First-principles data

Crystal & Case & Functional & Remark & Result \\
\hline
TiN(111) covered by a complete O layer continuing the N sublattice, with H on one third of the O atoms & tetrakis(tert-butoxo)hafnium adsorbed, A = 1.62 nm² per cell & optB88-vdW//r2SCAN+rVV10 & not checked against measurements; a lower, reacted state exists & molecular adsorption energy (negative if bound) -1.79 eV \\
bare noncrystalline HfO₂ & reaction Mo(CO)6 → Mo(CO)5* + CO, A = 1.19 nm² per cell & ωB97M-V//r2SCAN+rVV10 & not checked against measurements; one patch of a glass that a learned potential made & ΔE, separated reactants → adsorbed products -1.03 eV; net reaction energy with reactants and products at infinite separation -0.67 eV; ΔE_des (gaseous product) 0.35 eV \\
a-SiO₂ slab with 4.1 surface OH per nm² & reaction [C2H3O2]* + CoCp(CO)2 → [C2H3O2]Co(C5H5)(CO)* + CO (CoCp(CO)2 = dicarbonyl(cyclopentadienyl)cobalt) at a full inhibitor layer of acetic acid (bound by AcOH + OH* → C2H3O2* + H2O; 3.4 per nm²), supercell area 1.45 nm², p_gas = 10 Pa & transition-state theory on HSE06-D3(BJ)//r2SCAN+rVV10 & not checked against measurements; one patch of a glass that a learned potential made; the slab has a lower form; with estimated vibrations & Arrhenius activation energy of the gaseous product's desorption step, 250 °C 0.20 eV; log10 of the rate coefficient for desorption of the gaseous product in s⁻¹ at 250 °C 12.9 \\
bare Ru(0001) surface & reaction Ir(acac)3 → C15H20IrO6* + H* (by C-H scission; Ir(acac)3 = tris(acetylacetonato)iridium), supercell area 1.57 nm², p_gas = 10 Pa & transition-state theory on rev-vdW-DF2//r2SCAN+rVV10 & this method missed its lab check on sticking probabilities; assumes that the H is carried off; crowded by its periodic images; the adsorbed molecule has a nearly broken bond & log₁₀ of the net reaction rate per surface site (s⁻¹) at 150 °C, side reactions ignored 1.4; log₁₀ of the net reaction rate per surface site (s⁻¹) at 250 °C, side reactions ignored 3.5; log₁₀ of the net reaction rate per surface site (s⁻¹) at 350 °C, side reactions ignored 4.0; log₁₀ of the net reaction rate per surface site (s⁻¹) at 450 °C, side reactions ignored 3.9 \\
bare Cu(111) surface & bis(hexafluoroacetylacetonato)copper adsorbed on a full inhibitor layer of butanethiol (bound by BuSH → C4H9S* + ½ H2; 6.1 per nm²), less one molecule per cell,, supercell area 1.48 nm², p_gas = 10 Pa & transition-state theory on optB88-vdW//r2SCAN+rVV10 & not checked against measurements; the adsorbed precursor is ionized, so this holds only at about one per cell; with estimated vibrations & log10(θ) at adsorption-desorption equilibrium for the intact molecule, 250 °C, reactions ignored -0.9 \\
bare W(110) surface & reaction MoCl5 → MoCl4* + Cl* at a full inhibitor layer of (3-aminopropyl)triethoxysilane (bound by APTES → SiC7H18NO2* + C2H5O*; 1.3 per nm²), less one molecule per cell,, supercell area 1.48 nm², p_gas = 10 Pa & transition-state theory on optB88-vdW//r2SCAN+rVV10 & not checked against measurements; its electronic state is in doubt; with estimated vibrations & log10 of the rate constant from the adsorbed state in s⁻¹ at 400 °C 12.1 \\